Calculated properties

crystal; system; theory; remark; initial-state oxygen 1s core-electron binding energy minus its mean value in the film without defects [eV]; O 1s BE shift (initial state only, same atom, defective minus pristine) [eV]
amorphous InGaZnO4 of low density (5.53 g/cm³); "O atom (bonded to 3 In and 1 Zn; 2.60 Å from the defect) at an O vacancy (charge +2; the missing O was bonded to 3 In; nearest metals In at 2.3 Å, In at 2.4 Å, In at 3.0 Å, Ga at 3.5 Å and In at 3.6 Å)"; DFT (r2SCAN); "not checked against measurements; a learned potential made the glass; includes a lasting rearrangement of the glass; without the cell's charged background, about 0.2 eV higher per unit of positive charge; with the core hole its sign may differ"; 0.04; 0.61